{"compound": "amorphous InGaZnO4 of low density (4.75 g/cm³)", "system": "O atom (bonded to 1 In and 2 Ga at 1.81 to 2.39 Å), defect-free, quenched sample 2", "method": "DFT (r2SCAN)", "remark": "such values missed their lab check; a learned potential made the glass", "oxygen-17 quadrupolar coupling C_Q [MHz]": 5.43, "quadrupole asymmetry parameter η": 0.66}